Calculated properties

formula & symmetry & case & functional & remark & result \\
\hline
ordered InGa0.5Al0.5O3 & No. 1 & neutral V_O (next to 2 Al and 1 In), 30-atom cell & r²SCAN & - & avg. 1NN radial relaxation around the defect (+ outward, − inward) -0.010 Å; largest atomic shift in the host crystal 0.534 Å \\
intermetallic AuCu2 & No. 139 & (110) surface plane, 10.8 Å film & HSE06 & - & electron work function 4.8 eV \\
Hf3ZrS2Se6 & Pm & sheet, 2 layers & mTASK & - & CBM depth below vacuum 4.6 eV \\
intermetallic Pt2Al3 & No. 164 & Pb_Al (11-fold site), 1 in 27 & HSE06 & doubtful: it includes the strain energy of another functional's geometry & substitution energy E_sub 2.4 eV \\
Cu2SeS & P21 & - & PBEsol & - & calculated E_gap 0.0 eV \\
V3PO7 & No. 160 & (11-20) surface plane, 4.0 Å film & r²SCAN & - & maximum spin magnetic moment on a single atom 1.936 μ_B \\
BaTeSe & No. 44 & neutral V_Se (next to 2 Te), 36-atom cell & r2SCAN+D4 & - & DOS near EF (about ±0.4 eV) 0.148 states/eV per atom \\
ScSbSe3 & No. 11 & - & RS-DDH+SOC & - & calculated E_gap 1.1 eV \\